| Compound | Symmetry | Case | Method | Remark | Result |
|---|---|---|---|---|---|
| K2Sn2Se5 | C2/c, #15 | pressurized to 1.5 GPa | LDA | doubtful | harmonic average of the effective mass of holes over crystal directions 0.751 m₀ |
| AgCuAl2 | P2/m, #10 | +2.4% equibiaxial strain in (001), other strain components zero | EAM (force field) | doubtful: it relaxed to a cell whose proportions differ from the given one's by over 8% | lowest zone-center optical phonon frequency (negative if imaginary) 76.23 1/cm |
| SnP | I4mm | - | PET-MAD-S 1.6 (machine-learned potential) | - | E_form 0.0 eV per atom |
| PbCdSeTe | Amm2, #38 | - | SevenNet-l3i5 (machine-learned potential) | - | average volume per atom 31 Å³ per atom |